{"formula": "C2H5 on the methylcyclopentadienyl-modified Ir(111) slab (initial MeCp surface density 1.9 per nm²)", "case": "1.61 nm² of surface per periodic cell", "xc": "rev-vdW-DF2", "d_min(C–Ir), adsorbate C to surface Ir [Å]": 2.13, "length of the longest C-H bond within the adsorbed species [Å]": 1.11, "C–C bond length in the adsorbate [Å]": 1.52}